DFT results

Crystal & Symmetry & Theory & Lightness in the CIE L*a*b* color space & CIELAB a* (+ red, − green) & b* coordinate in CIELAB colour space & Chroma in the CIE L*a*b* colour space \\
\hline
PrAlSi$_2$ & P$\bar{3}$m1, #164 & DFT (r2SCAN) & 76 & 1 & 2 & 3 \\